When AlH(CH3) adsorbed on Al-terminated RuAl(100) precovered with 3.1 (Cp) per nm² (1.61 nm² cell) is calculated with rev-vdW-DF2, the Al-H bond length within the adsorbate is 1.74 Å.